- VCoGa<sub>2</sub> (space group P4/mmm): r2SCAN meta-GGA electrons per atom (filled shells, Ga 4p) 2.4, band centre from the Fermi level (filled shells, Ga 4p) -4.31 eV